Task: estimate the r²SCAN+rVV10 result for the reaction MoO2Cl2 → MoO2Cl* + Cl* at a full inhibitor layer of acetylacetone (enol) (bound by Hacac → C5H7O2* + ½ H2; 2.4 per nm²), less one molecule per cell, on bare Pt(111) surface (1.67 nm² cell).
Answer: q_B(reacting Mo, TS) from Bader charge analysis 2.28 e and q_B(reacting Cl, TS) from Bader charge analysis -0.43 e

Q: What does r²SCAN+rVV10 give for the reaction MoO2(acac)2 → C10H13MoO6* + H* (by C-H scission; MoO2(acac)2 = bis(acetylacetonato)dioxomolybdenum) at a full inhibitor layer of acetylacetone (enol) (bound by Hacac → C5H7O2* + ½ H2; 3.3 per nm²), less one molecule per cell, on bare Mo(110) surface (1.54 nm² cell) (remark: the inhibitors move aside, over an unknown barrier)?
A: The q_B(reacting Mo, TS) from Bader charge analysis is 0.43 e, the q_B(reacting C, TS) from Bader charge analysis is -0.08 e and the q_B(reacting H, TS) from Bader charge analysis is -0.17 e.

Q: What does r²SCAN+rVV10 give for the reaction MoF5* + H2 → MoHF4* + HF on methylated amorphous SiO2 (a model of SiOCH), with 2.8 Si-CH3 and 1.4 OH per nm², carrying the product of O-H* + MoF6 → O-MoF5* + HF (1.45 nm² cell) (remark: one patch of a glass that a learned potential made; the slab may have a lower form)?
A: The q_B(reacting Mo, TS) from Bader charge analysis is 3.04 e and the q_B(reacting F, TS) from Bader charge analysis is -0.64 e.

Task: estimate the r²SCAN+rVV10 result for the reaction Hf(NO3)4 → Hf(NO3)3* + NO3* on Mo native oxide, modeled as a-MoO3 with 4.1 OH/nm² (1.46 nm² cell) (remark: an unconfirmed saddle; one patch of a glass that a learned potential made).
Answer: q_B(reacting Mo, TS) from Bader charge analysis 2.86 e and q_B(reacting Hf, TS) from Bader charge analysis 2.71 e

Q: What does r²SCAN+rVV10 give for the reaction MoOCl4 → MoOCl3* + Cl* at a full inhibitor layer of aniline (bound by aniline → C6H6N* + ½ H2; 2.0 per nm²) on bare W(110) surface (1.48 nm² cell)?
A: The q_B(reacting Mo, TS) from Bader charge analysis is 1.13 e and the q_B(reacting Cl, TS) from Bader charge analysis is -0.61 e.